First-principles data

r2SCAN with spin–orbit coupling gives tetragonal Ni$_{15}$Mn$_4$Ge (space group P4/mmm) a magnetic anisotropy constant of -0.014 MJ/m³ and a magnetic anisotropy energy of -0.0011 meV per magnetic atom.

r2SCAN with spin–orbit coupling predicts that monoclinic CoFeAs$_4$ (space group P2/m) has a magnetic anisotropy constant of 0.028 MJ/m³ and a magnetic anisotropy energy of 0.0080 meV per magnetic atom.

r2SCAN with spin–orbit coupling predicts that orthorhombic PtRuNiV (space group Pmmm) has a magnetic anisotropy constant of 0.28 MJ/m³ and a magnetic anisotropy energy of 0.031 meV per magnetic atom.

r2SCAN with spin–orbit coupling gives MnNi7As2Te2 (space group I4/mmm) a magnetic anisotropy constant of -0.18 MJ/m³ and a magnetic anisotropy energy of -0.21 meV per magnetic atom.

r2SCAN with spin–orbit coupling gives tetragonal Al$_5$Mn$_2$Hf (space group I4/mmm) a magnetic anisotropy constant of -0.42 MJ/m³ and a magnetic anisotropy energy of -0.16 meV per magnetic atom.

r2SCAN with spin–orbit coupling gives tetragonal Zn$_4$Pd$_5$Ni (space group P4/mmm) a magnetic anisotropy constant of -0.27 MJ/m³ and a magnetic anisotropy energy of -0.23 meV per magnetic atom.

r2SCAN with spin–orbit coupling predicts that rhombohedral MnMg$_3$Cl$_8$ (space group R$\bar{3}$m) has a magnetic anisotropy constant of 0.0046 MJ/m³ and a magnetic anisotropy energy of 0.0077 meV per magnetic atom.

r2SCAN with spin–orbit coupling predicts that tetragonal AlMn$_3$ (space group I4/mmm) has a magnetic anisotropy constant of 1.26 MJ/m³, a magnetic anisotropy energy of 0.14 meV per magnetic atom, a magnetic anisotropy field of 7.2 T, a magnetic hardness parameter of 2.87 and a bound on the energy product of 38 kJ/m³.